Relaxed structures from a DFT study of a free-standing (001) film of 6 cation layers cut from polar orthorhombic (Pca21) HfO2; polar axis c, 1×2 cell, with 2 × (OH⁻ added on the positive face and H⁺ added on the negative face), doped with 1 Ca for Hf and 1 O vacancy per 52 Å² cell

They can include metastable forms, forms that only their symmetry keeps from distorting, and reference structures, such as a clean host or a free molecule. Many lattices were held, and may come from another functional. Learned potentials proposed many of the starting structures, and made any amorphous part.

A film (1 Ca, 4 H, 23 Hf and 49 O atoms), relaxed in r2SCAN+rVV10:
77
Lattice="5.0147 0 0 0 10.4495 0 0 0 30.4" pbc="T T F"
H 1.469 1.936 6.999
O 2.093 1.299 7.38
O 2.647 4.153 7.432
H 3.409 4.772 7.385
O 4.605 5.985 8.06
O 0.547 8.604 8.135
O 0.241 3.22 8.272
O 4.317 0.608 8.664
Hf 3.474 2.456 8.676
Hf 1.14 4.908 8.728
Hf 1.131 10.412 8.761
Hf 3.993 7.691 8.875
O 2.315 6.509 9.717
O 2.72 9.158 9.731
O 2.123 1.342 9.978
O 2.638 3.874 9.966
O 0.369 4.638 10.657
O 4.65 7.202 10.658
O 0.424 9.803 10.703
O 4.46 2.112 10.776
Hf 3.656 0.264 11.087
Hf 1.458 8.056 11.125
Hf 3.578 5.365 11.186
Hf 1.269 2.798 11.268
O 2.776 9.201 12.337
O 2.263 1.35 12.445
O 2.29 6.599 12.363
O 2.689 3.993 12.46
O 4.605 0.651 13.066
O 4.588 5.873 13.071
O 0.453 8.461 13.066
O 0.395 3.28 13.157
Hf 1.337 10.266 13.648
Hf 3.658 2.415 13.687
Hf 1.319 5.073 13.718
Hf 3.699 7.679 13.66
O 2.285 1.238 14.943
O 2.733 3.866 14.946
O 2.297 6.488 14.919
O 2.726 9.092 14.902
O 0.374 9.782 15.527
O 4.627 1.951 15.569
O 0.406 4.586 15.593
O 4.613 7.178 15.552
Hf 3.665 0.188 16.187
Hf 1.369 2.782 16.199
Hf 3.672 5.395 16.193
Hf 1.323 8.032 16.154
O 2.752 3.992 17.438
O 2.269 6.603 17.43
O 2.68 9.2 17.421
O 2.327 1.378 17.465
O 0.413 3.299 18.035
O 4.664 0.654 18.061
O 4.638 5.942 18.136
O 0.351 8.493 18.067
Hf 3.573 7.713 18.624
Hf 3.738 2.418 18.694
Hf 1.371 5.056 18.706
Hf 1.333 10.236 18.789
O 2.748 3.802 19.87
O 2.854 9.122 19.935
O 2.345 1.256 19.973
O 2.463 6.422 19.999
O 0.401 4.523 20.523
O 0.414 9.759 20.59
O 4.734 1.947 20.679
Hf 3.695 0.129 21.145
Hf 1.548 2.844 21.194
Hf 3.692 5.287 21.226
Ca 1.468 7.998 21.556
O 4.469 6.949 21.881
O 2.517 4.208 22.388
O 2.378 1.37 22.468
H 3.821 8.413 22.531
O 3.303 9.255 22.642
H 2.561 1.505 23.401

A film (1 Ca, 4 H, 23 Hf and 49 O atoms), relaxed in r2SCAN+rVV10:
77
Lattice="5.0147 0 0 0 10.4495 0 0 0 30.4" pbc="T T F"
H 1.588 1.946 6.978
O 2.2 1.317 7.389
H 3.494 4.808 7.409
O 2.732 4.188 7.459
O 4.689 6.017 8.057
O 0.623 8.639 8.195
O 0.33 3.25 8.289
O 4.405 0.638 8.722
Hf 3.56 2.5 8.703
Hf 1.215 4.942 8.748
Hf 1.228 0.005 8.787
Hf 4.062 7.708 8.89
O 2.807 9.193 9.734
O 2.387 6.542 9.751
O 2.207 1.396 9.978
O 2.72 3.918 9.997
O 0.431 4.682 10.667
O 4.718 7.244 10.677
O 4.555 2.15 10.784
O 0.557 9.873 10.767
Hf 3.762 0.303 11.069
Hf 1.528 8.078 11.142
Hf 3.644 5.399 11.243
Hf 1.345 2.859 11.291
O 2.874 9.229 12.32
O 2.389 1.388 12.4
O 2.339 6.645 12.406
O 2.74 4.039 12.511
O 4.675 0.654 13.142
O 4.653 5.925 13.097
O 0.475 8.538 13.104
O 0.433 3.319 13.163
Hf 1.488 10.346 13.52
Hf 3.758 7.703 13.706
Hf 3.719 2.424 13.79
Hf 1.364 5.09 13.778
O 2.158 1.288 14.877
O 2.53 9.035 14.873
O 2.743 3.879 15.011
O 2.407 6.463 14.973
O 4.633 1.996 15.581
O 0.404 4.632 15.635
O 4.685 7.328 15.62
Ca 3.666 0.055 16.22
Hf 1.351 2.741 16.186
Hf 3.657 5.41 16.275
Hf 1.47 7.999 16.302
O 0.647 9.774 16.842
O 2.351 1.389 17.546
O 2.666 3.997 17.516
O 2.189 6.521 17.54
O 2.842 8.971 17.748
O 0.287 3.195 18.039
O 4.582 5.97 18.146
Hf 1.398 10.238 18.722
Hf 3.55 2.467 18.767
Hf 1.202 4.938 18.757
Hf 3.563 7.558 19.02
O 0.378 8.486 19.238
O 4.629 0.722 19.299
O 2.583 3.79 20.01
O 2.236 1.321 20.073
O 2.154 6.321 20.055
O 2.62 9.114 20.339
O 0.141 4.283 20.595
O 4.434 6.892 20.96
Hf 1.07 7.94 21.194
Hf 3.779 0.285 21.26
Hf 3.386 5.167 21.327
Hf 1.428 2.684 21.484
O 4.645 1.945 21.814
O 0.172 9.506 21.991
H 1.493 0.276 22.644
O 2.242 0.902 22.576
O 2.42 3.992 22.591
O 2.185 6.782 22.552
H 1.917 6.474 23.422
